{"formula": "SiO2 layer on the (110) surface of silicon", "case": "Si atom (bonded to 1 O at 1.66 Å and 3 Si at 2.32 to 2.35 Å; 4.3 Å from the defect's centre; 1.1 Å into the Si from the interface) at interstitial H (charge -1; 2.6 Å into the Si from the interface) in a stack", "xc": "r2SCAN ΔSCF on HSE06 geometries", "remark": "atoms' shifts narrowly missed their lab check; one small model of the interface; the frozen core made Si's shifts 12% too large in test molecules", "Si 2p CLS vs. the average BE inside defect-free Si [eV]": 0.25}
{"formula": "layer of (001)-oriented m-HfO2 with an amorphous SiO2 underlayer", "case": "Si atom (bonded to 1 H at 1.48 Å and 4 O at 1.67 to 1.76 Å; bonded to the added H; 4.7 Å into the amorphous SiO2 from the interface) at interstitial H (charge -1; 4.7 Å into the amorphous SiO2 from the interface) in a stack", "xc": "HSE06 ΔSCF", "remark": "atoms' shifts narrowly missed their lab check; one small model of the interface; the frozen core made Si's shifts 12% too large in test molecules", "ΔEB(Si 2p) referenced to the average line position inside the a-SiO2 layer without the defect [eV]": -2.51}
{"formula": "nitrided SiO2 on 4H-SiC(11-20)", "case": "Si atom (bonded to 4 C at 1.85 to 1.96 Å; 3.0 Å from the defect's centre; 5.3 Å into the 4H-SiC from the other interface) at interstitial H (charge +1; 7.3 Å into the 4H-SiC from the interface) in a stack", "xc": "PBEsol ΔSCF on HSE06 geometries", "remark": "atoms' shifts narrowly missed their lab check; one small model of the interface; the frozen core made Si's shifts 12% too large in test molecules", "Si 2p binding energy shift with respect to the same atom without the defect [eV]": 0.95, "Si 2p core-level shift in the initial-state approximation, with respect to the same atom in the absence of the defect [eV]": 0.97, "final-state contribution to the Si 2p core-level shift relative to the same atom without the defect [eV]": -0.02}